r²SCAN predicts that rubidium lead oxide (Rb2PbO3) (No. 36) has a max. polar LO freq. of 615 1/cm.
r²SCAN gives Ho2(C2O4)(HPO3)2·4H2O (No. 2) a max. polar LO freq. of 3699 1/cm.
r²SCAN predicts that K2OHBr (No. 11) has a max. polar LO freq. of 3763 1/cm.
r2SCAN and r2SCAN+rVV10 gives barium lanthanum indium selenide (Ba2LaInSe5) (No. 36) a max. polar LO freq. of 244 1/cm.